{"formula": "breakdown of Mo(CO)2(NO) already adsorbed on molybdenum (111) into Mo(CO)2* and NO*", "xc": "RPBE//rev-vdW-DF2", "activation barrier relative to the adsorbed reactant [eV]": 0.20}
{"formula": "reaction Mo((CH3)3CN)2(N(CH3)2)2* → Mo(CH3C(CH2)(CH3)N)((CH3)3CN)(N(CH3)2)2* + H* on Si-terminated Mo3Si(110)", "xc": "rev-vdW-DF2", "remark": "this method missed its lab check", "activation barrier relative to the adsorbed reactant [eV]": 1.59, "transition-state energy referenced to the vapour-phase reactant [eV]": -1.52}
{"formula": "SiCl2N(CH3)2* dissociation to SiClN(CH3)2* + Cl* over the hexagonal MoSi2(10-11) surface with Si termination", "xc": "rev-vdW-DF2", "remark": "this method missed its lab check", "activation barrier relative to the adsorbed reactant [eV]": 0.34}
{"formula": "reaction Ru(dmbd)* → Ru(CH3C(CH)C(CH2)CH3)* + H* on Ru(10-15)", "case": "dmbd: 2,3-dimethylbutadiene", "xc": "r2SCAN+rVV10//rev-vdW-DF2", "remark": "the same calculation in rev-vdW-DF2 missed its lab check", "activation barrier relative to the adsorbed reactant [eV]": 0.70}
{"formula": "dissociation of adsorbed CHOH into adsorbed HCO and adsorbed H on the Ru/Si-terminated (110) surface of CsCl-type RuSi", "xc": "rev-vdW-DF2", "remark": "this method missed its lab check", "activation barrier relative to the adsorbed reactant [eV]": 0.55}
{"formula": "SiI2CH3(ads) → SiICH3(ads) + I(ads) on TiSi(210) (Si termination, b < c < a setting)", "xc": "rev-vdW-DF2", "remark": "this method missed its lab check", "activation barrier relative to the adsorbed reactant [eV]": 0.05}
{"formula": "the reaction CH2C(O)CHC(O)O* → CH2C(O)CHCO* + O* on Cu(111)", "xc": "rev-vdW-DF2", "remark": "this method missed its lab check", "activation barrier relative to the adsorbed reactant [eV]": 1.11}
{"formula": "CH3N(CH3)CHCHN(CH3)CH3(ads) → CH3N(CH2)CHCHN(CH3)CH3(ads) + H(ads) on Ni-terminated δ-Ni2Si(100) (axes b < a < c)", "xc": "r2SCAN+rVV10//rev-vdW-DF2", "remark": "the same calculation in rev-vdW-DF2 missed its lab check", "activation barrier relative to the adsorbed reactant [eV]": 0.78, "transition-state energy referenced to the vapour-phase reactant [eV]": -1.95}
{"formula": "reaction Rh(MeCp)(chd)* → Rh(MeCp)* + chd* on Rh(211)", "case": "chd: 1,3-cyclohexadiene", "xc": "rev-vdW-DF2", "remark": "this method missed its lab check; DFT didn't follow the whole path", "activation barrier relative to the adsorbed reactant [eV]": 0.10, "transition-state energy referenced to the vapour-phase reactant [eV]": -3.06}
{"formula": "dissociation of adsorbed Si2Cl6 into 2 adsorbed SiCl3 on the Si-terminated CoSi2(111) surface", "xc": "RPBE//rev-vdW-DF2", "remark": "only an estimate, as no saddle converged; the reactant is unbound in this method, so this means little", "activation barrier relative to the adsorbed reactant [eV]": 2.08}
{"formula": "elementary step CH3N(CH2)CH3* + * → CH3N(CH2)CH2* + H* on RuAl(100) with Al termination", "xc": "optB88-vdW//rev-vdW-DF2", "remark": "the same calculation in rev-vdW-DF2 missed its lab check", "activation barrier relative to the adsorbed reactant [eV]": 1.44}
{"formula": "CHCH(C)O(ads) → CHCHO(ads) + C(ads) on Ir(211)", "xc": "RPBE//rev-vdW-DF2", "activation barrier relative to the adsorbed reactant [eV]": 0.59}
{"formula": "the reaction CHCHCHCHCHCH2CHC* → CHCHCHCHCHCHCHC* + H* on Al-terminated θ-CuAl2(001)", "xc": "optB88-vdW//rev-vdW-DF2", "remark": "the same calculation in rev-vdW-DF2 missed its lab check", "activation barrier relative to the adsorbed reactant [eV]": 1.07}
{"formula": "HCHO(ads) → HCO(ads) + H(ads) on TiN(100) with mixed N/Ti termination", "xc": "r2SCAN+rVV10//rev-vdW-DF2", "remark": "the same calculation in rev-vdW-DF2 missed its lab check", "activation barrier relative to the adsorbed reactant [eV]": 1.38, "transition-state energy referenced to the vapour-phase reactant [eV]": -0.28}
{"formula": "SiBr3N(CH3)2(ads) → N(CH3)2(ads) + SiBr3(ads) on Si-terminated t-WSi2(112)", "xc": "optB88-vdW//rev-vdW-DF2", "remark": "the same calculation in rev-vdW-DF2 missed its lab check; the saddle is mainly another motion than the bond's breaking; further bonds break past the saddle", "activation barrier relative to the adsorbed reactant [eV]": 0.74, "transition-state energy referenced to the vapour-phase reactant [eV]": -0.39}
{"formula": "elementary step AlHBr2* + * → AlBr2* + H* on Al3Ta(110) with Al termination", "xc": "rev-vdW-DF2", "remark": "this method missed its lab check; the top lies below the separated reactants or products", "activation barrier relative to the adsorbed reactant [eV]": 0.56, "transition-state energy referenced to the vapour-phase reactant [eV]": -1.79}